trigonal In6SbAs2P3 (P31m, No. 157), biaxial ε_∥ = +2%, (0001) plane; r²SCAN (remark: without LO-TO splitting); ω_max(Γ) 299 cm^-1